Calculated properties

Rb$_{5}$SnP$_{3}$ [Pnma, No. 62], temperature: 300; Boltzmann equation in r2SCAN; avg. lattice thermal conductivity (LTC) at room temperature with the r2SCAN meta-GGA 0.37 W/m·K; lattice thermal conductivity along the least conductive direction at room temperature (BTE, r2SCAN) 0.31 W/m·K; κ$_{L}$,max/κ$_{L}$,min at room temperature (r2SCAN, BTE) 1.33; average phonon linewidth-to-frequency ratio at room temperature from the Boltzmann transport equation with r2SCAN 6.80 %; Wigner coherence term as a fraction of the total lattice thermal conductivity at room temperature (r2SCAN, Boltzmann transport) 45.00 %
BiScO$_{4}$ [Cmmm, No. 65], temperature: 300; Boltzmann equation in r2SCAN; avg. lattice thermal conductivity (LTC) at room temperature with the r2SCAN meta-GGA 22.9 W/m·K; lattice thermal conductivity along the least conductive direction at room temperature (BTE, r2SCAN) 15.41 W/m·K; κ$_{L}$,max/κ$_{L}$,min at room temperature (r2SCAN, BTE) 2.17; average phonon linewidth-to-frequency ratio at room temperature from the Boltzmann transport equation with r2SCAN 1.31 %; Wigner coherence term as a fraction of the total lattice thermal conductivity at room temperature (r2SCAN, Boltzmann transport) 1.02 %
cubic MgO$_{2}$, temperature: 300; Boltzmann equation in r2SCAN; avg. lattice thermal conductivity (LTC) at room temperature with the r2SCAN meta-GGA 39.5 W/m·K; lattice thermal conductivity along the least conductive direction at room temperature (BTE, r2SCAN) 39.49 W/m·K; κ$_{L}$,max/κ$_{L}$,min at room temperature (r2SCAN, BTE) 1.00; average phonon linewidth-to-frequency ratio at room temperature from the Boltzmann transport equation with r2SCAN 0.77 %; Wigner coherence term as a fraction of the total lattice thermal conductivity at room temperature (r2SCAN, Boltzmann transport) 2.31 %
CaTiPd$_{2}$Bi$_{2}$ [I$\bar{4}$2d, No. 122], temperature: 300; Boltzmann equation in r2SCAN; avg. lattice thermal conductivity (LTC) at room temperature with the r2SCAN meta-GGA 3.4 W/m·K; lattice thermal conductivity along the least conductive direction at room temperature (BTE, r2SCAN) 3.19 W/m·K; κ$_{L}$,max/κ$_{L}$,min at room temperature (r2SCAN, BTE) 1.10; average phonon linewidth-to-frequency ratio at room temperature from the Boltzmann transport equation with r2SCAN 1.00 %; Wigner coherence term as a fraction of the total lattice thermal conductivity at room temperature (r2SCAN, Boltzmann transport) 3.00 %
ZrTiRu$_{3}$RhAlSi [R3m, No. 160], temperature: 300; Boltzmann equation in r2SCAN (remark: without scattering by electrons); avg. lattice thermal conductivity (LTC) at room temperature with the r2SCAN meta-GGA 15.0 W/m·K; lattice thermal conductivity along the least conductive direction at room temperature (BTE, r2SCAN) 14.83 W/m·K; κ$_{L}$,max/κ$_{L}$,min at room temperature (r2SCAN, BTE) 1.03
AlN [F$\bar{4}$3m, No. 216], temperature: 300; Boltzmann equation in r2SCAN; avg. lattice thermal conductivity (LTC) at room temperature with the r2SCAN meta-GGA 313.0 W/m·K; lattice thermal conductivity along the least conductive direction at room temperature (BTE, r2SCAN) 312.86 W/m·K; κ$_{L}$,max/κ$_{L}$,min at room temperature (r2SCAN, BTE) 1.00; average phonon linewidth-to-frequency ratio at room temperature from the Boltzmann transport equation with r2SCAN 0.20 %; Wigner coherence term as a fraction of the total lattice thermal conductivity at room temperature (r2SCAN, Boltzmann transport) 1.00 %; vs experimental value: AlN (wurtzite, P63mc): thermal conductivity 2.85 W/(cm K) (300 K, highest measured value)
Zn2SnSiP4 [I-4], temperature: 300; Boltzmann equation in r2SCAN; avg. lattice thermal conductivity (LTC) at room temperature with the r2SCAN meta-GGA 27.3 W/m·K; lattice thermal conductivity along the least conductive direction at room temperature (BTE, r2SCAN) 25.14 W/m·K; κ$_{L}$,max/κ$_{L}$,min at room temperature (r2SCAN, BTE) 1.13; average phonon linewidth-to-frequency ratio at room temperature from the Boltzmann transport equation with r2SCAN 0.84 %; Wigner coherence term as a fraction of the total lattice thermal conductivity at room temperature (r2SCAN, Boltzmann transport) 0.29 %
TlCuThTe3 [Pnma], temperature: 300; Boltzmann equation in r2SCAN; avg. lattice thermal conductivity (LTC) at room temperature with the r2SCAN meta-GGA 0.58 W/m·K; lattice thermal conductivity along the least conductive direction at room temperature (BTE, r2SCAN) 0.51 W/m·K; κ$_{L}$,max/κ$_{L}$,min at room temperature (r2SCAN, BTE) 1.29; average phonon linewidth-to-frequency ratio at room temperature from the Boltzmann transport equation with r2SCAN 6.01 %; Wigner coherence term as a fraction of the total lattice thermal conductivity at room temperature (r2SCAN, Boltzmann transport) 23.43 %
Cs6TlGaSb4 [P21/m], temperature: 300; Boltzmann equation in r2SCAN; avg. lattice thermal conductivity (LTC) at room temperature with the r2SCAN meta-GGA 0.17 W/m·K; lattice thermal conductivity along the least conductive direction at room temperature (BTE, r2SCAN) 0.12 W/m·K; κ$_{L}$,max/κ$_{L}$,min at room temperature (r2SCAN, BTE) 1.79; average phonon linewidth-to-frequency ratio at room temperature from the Boltzmann transport equation with r2SCAN 7.70 %; Wigner coherence term as a fraction of the total lattice thermal conductivity at room temperature (r2SCAN, Boltzmann transport) 49.00 %
Be3SeS2 [Cmc21], temperature: 300; Boltzmann equation in r2SCAN; avg. lattice thermal conductivity (LTC) at room temperature with the r2SCAN meta-GGA 47.9 W/m·K; lattice thermal conductivity along the least conductive direction at room temperature (BTE, r2SCAN) 44.11 W/m·K; κ$_{L}$,max/κ$_{L}$,min at room temperature (r2SCAN, BTE) 1.21; average phonon linewidth-to-frequency ratio at room temperature from the Boltzmann transport equation with r2SCAN 0.34 %; Wigner coherence term as a fraction of the total lattice thermal conductivity at room temperature (r2SCAN, Boltzmann transport) 0.25 %
CaHfNi2Sb2 [I-42d], temperature: 300; Boltzmann equation in r2SCAN; avg. lattice thermal conductivity (LTC) at room temperature with the r2SCAN meta-GGA 4.5 W/m·K; lattice thermal conductivity along the least conductive direction at room temperature (BTE, r2SCAN) 4.36 W/m·K; κ$_{L}$,max/κ$_{L}$,min at room temperature (r2SCAN, BTE) 1.04; average phonon linewidth-to-frequency ratio at room temperature from the Boltzmann transport equation with r2SCAN 0.84 %; Wigner coherence term as a fraction of the total lattice thermal conductivity at room temperature (r2SCAN, Boltzmann transport) 3.89 %
zinc-blende GeSi [F$\bar{4}$3m, No. 216], temperature: 300; Boltzmann equation in r2SCAN; avg. lattice thermal conductivity (LTC) at room temperature with the r2SCAN meta-GGA 136.2 W/m·K; lattice thermal conductivity along the least conductive direction at room temperature (BTE, r2SCAN) 136.20 W/m·K; κ$_{L}$,max/κ$_{L}$,min at room temperature (r2SCAN, BTE) 1.00; average phonon linewidth-to-frequency ratio at room temperature from the Boltzmann transport equation with r2SCAN 0.16 %; Wigner coherence term as a fraction of the total lattice thermal conductivity at room temperature (r2SCAN, Boltzmann transport) 0.23 %